CdSnO2 [P4/nmm] was studied in LDA, where its average electron effective mass equals 0.54 m0.
tetragonal In2Ga2AlN5 [I-4m2] was studied in PET-OMAD-S (machine-learned potential), where its C44 equals 100.1 GPa.
Ge3Si7 [Cm] (+1% biaxial strain in the (100) plane) was studied in GGA-PBE, where its longest Ge bond length in the first coordination shell equals 2.473 angstrom and its lattice strain perpendicular to the (100) planes equals -0.474 %.
rocksalt SrTe [Fm-3m] (under biaxial strain of -1.2% in the (111) plane) was studied in GGA-PBEsol, where its unit cell dimension a equals 6.579 angstrom, its mass per unit volume equals 5.022 g/cm³, its mean nearest-neighbour distance equals 3.289 angstrom, its minimum distance from Te to its nearest neighbors equals 3.289 angstrom, its longest Te bond length in the first coordination shell equals 3.289 angstrom and its lattice strain perpendicular to the (111) planes equals 1.111 %. As measured, unstrained SrTe (cF8, Fm-3m) has a = 6.66 Å. As measured, unstrained SrTe (rock-salt, Fm-3m) has a density of 4.83 g/cm³.